Computed values

Within OFR2, the (100) surface of SrZnRhSn2 [P4/nmm] (9.1 Å film) (remark: doubtful: it includes the strain energy of another functional's geometry) is found to have a surface energy per unit area of 0.9 J/m².

Li4Pt3Si [R32, no. 155] was studied in MS0, where its average DOS within approximately ±0.4 eV of the Fermi level equals 0.245 states/eV per atom.

A neutral Ti-on-Pt antisite (site 1 of 2) in HfTiPt2Se8 [C2] (36-atom cell, from the pure elements) was studied in SevenNet-0 (machine-learned potential) (remark: doubtful: it includes the strain energy of another functional's geometry), where its formation energy E_f equals -2.3 eV.

Within r2SCAN meta-GGA, a neutral Pt-site vacancy (site 1 of 5) in FePt12In3 [P4/mmm, no. 123] (32 atoms/cell) is found to have an average DOS within approximately ±0.4 eV of the Fermi level of 0.638 states/eV per atom, a spin polarisation in the vicinity of the Fermi level of 5.52 %, a net spin magnetic moment per cell of 8.793 Bohr magnetons and a highest spin moment of any atom of 3.579 Bohr magnetons.

A neutral Rh-site vacancy (site 2 of 2) in BaRh2Si9 [P-1, no. 2] (48 atoms/cell) was studied in DFT-LDA, where its calculated energy separation between the highest filled and lowest empty states equals 0.000 eV.

Within r2SCAN meta-GGA, the (001) surface of SnO2 [Pnma] (11.3 Å film) is found to have an electron affinity of 6.4 eV. Measurements on SnO2 (P42/mnm) find an electron affinity of 4.8 eV.

Within PBEsol+SOC, In3GaScAlP6 [C2, no. 5] is found to have a calculated band gap Eg of 1.3 eV.

The (010) surface of Zn3SeTe2 [Cc, no. 9] (d_slab = 12.6 Å) was studied in r2SCAN meta-GGA, where its IP equals 5.5 eV.

A neutral C-on-N antisite defect (next to 5 Nb and 1 Ta) in Ta2Nb4CN5 [C2/m, no. 12] (36-atom supercell, elemental reference states) was studied in GGA-PBEsol, where its formation energy E_f equals 1.4 eV.

Within GGA-PBEsol, the (100) surface of WCoPt2 [I4/mmm, no. 139] (d_slab = 7.5 Å) is found to have an average DOS within approximately ±0.2 eV of the Fermi level of 1.095 states/eV per atom, a spin polarisation in the vicinity of the Fermi level of -40.95 % and a highest spin moment of any atom of 1.183 Bohr magnetons.

Within GGA-PBEsol, FeNb2O6 [C2/m, no. 12] is found to have a θD from elastic constants of 442.2 K.

Within BLYP, the (100) surface of CsSrCl3 [P4/mbm, no. 127] (d_slab = 15.5 Å) is found to have an IP of 6.1 eV.

Within GGA-PBEsol, Sc7NiBr12 [R-3] (remark: doubtful: the moment doesn't fit the electron count, so bands are partly filled on this k-mesh) is found to have a highest spin moment of any atom of 0.388 Bohr magnetons.

Within rev-vdW-DF2, Bi6Se2S4Te3 [Cm] is found to have an electron band mass of 0.20 m_e.

A neutral Hg-site vacancy in HgRhF6 [R-3, no. 148] (32-atom supercell, elemental reference states) was studied in r2SCAN+rVV10, where its formation energy E_f equals 3.2 eV.

Within r2SCAN meta-GGA, a neutral Rb-on-Cs antisite defect in CsRb2Ag3As2 [R-3m, no. 166] (32 atoms/cell) is found to have an average outward movement of the atoms coordinating the defect site of -0.007 Å and a maximum change in position of a host atom of 0.014 Å.

Within r2SCAN meta-GGA, a neutral Ta-site vacancy (next to 1 Pd and 13 Ta) in Ta2Pd [P4/nmm, no. 129] (24 atoms/cell) is found to have an average DOS within approximately ±0.4 eV of the Fermi level of 0.750 states/eV per atom.

A Sb dopant on a Si site (6-fold site) in Sn2GeSi3N8 [C2/m, no. 12] (substitution level 1/6) was studied in SG4, where its calculated widest DOS gap near the Fermi level EF equals 0.760 eV and its calculated energy separation between the highest filled and lowest empty states equals 0.000 eV.

Within r2SCAN meta-GGA, the (100) surface of Ta3Mo5 [I4/mmm] (6.7 Å film) is found to have an electron work function of 4.7 eV.

Within r2SCAN+D3(BJ)-ATM, the (010) surface of SnO [P2_12_12_1, no. 19] (d_slab = 5.4 Å) is found to have a surface energy per unit area of 0.4 J/m².

The (010) surface of Hg3Zn2SeTe4 [Imm2, no. 44] (d_slab = 6.6 Å) was studied in r2SCAN meta-GGA, where its surface energy per unit area equals 0.2 J/m².

Within r2SCAN+rVV10, Ca4NiO6 [R-3c, no. 167] is found to have a ΔHf of -2.7 eV per atom.

A neutral Cu interstitial in CuNiIrS4 [Imma, no. 74] (28-atom supercell, elemental reference states) was studied in AM05 (remark: doubtful: it includes the strain energy of another functional's geometry), where its formation energy E_f equals 0.8 eV.

Br substituting for Te (site 1 of 3) in Hg2SeTe [P3m1] (1 in 9) was studied in WC, where its ΔE_sub equals -0.1 eV.

GdCoC2 [Cc, no. 9] was studied in PET-OMat-S (machine-learned potential), where its ΔHf equals -0.4 eV per atom.

A (100) slab of PdNiP (thickness: approx. 14 Å, indexing: ordered cell, substitution: Mn for outermost Ni) was studied in HSE06 hybrid DFT, where its net spin moment equals 0.3 Bohr magnetons per atom.

Within GGA-PBEsol, a Tl dopant on an In site in Ba2AuInO4 [P4/mmm, no. 123] (substitution level 1/4) is found to have a ΔE_sub of 2.8 eV.

Within HSE06 hybrid DFT, MnIrSi2 [C2/m, no. 12] is found to have a calculated band gap Eg of 0.0 eV.

Within GGA-PBEsol, Rh substituting for Mg in akimotoite (MgSiO3) [R-3] (1 in 14) is found to have a net spin magnetic moment per cell of 1 Bohr magnetons.

Within DFT-LDA, the (010) surface of Ge3SSeTe [Cm, no. 8] (d_slab = 4.0 Å) is found to have an electron affinity of 4.0 eV.

Within r2SCAN meta-GGA, the (001) surface of Ta6Mo [I4/mmm, no. 139] (d_slab = 11.5 Å) is found to have an average DOS within approximately ±0.2 eV of the Fermi level of 0.937 states/eV per atom.

An Ag dopant on a Zn site in CeZn2Al2 [I4/mmm, no. 139] (substitution level 1/10) was studied in r2SCAN meta-GGA (remark: doubtful), where its net spin magnetic moment per cell equals 3.467 Bohr magnetons.